Computed values

Ta2WTi3 (Amm2), in the unit cell of Ta2WMo3 | DFT (PBEsol) | density of electronic states g(E) within roughly 0.2 eV on either side of the Fermi level 1.418 states/eV per atom | direction-averaged Drude plasma frequency 5.345 eV | product of resistivity and electron mean free path, averaged over directions 6.725 10⁻¹⁶ Ω m²
ScZrSi2Bi2 (P4mm) | DFT (r2SCAN) | density of electronic states g(E) within roughly 0.2 eV on either side of the Fermi level 0.422 states/eV per atom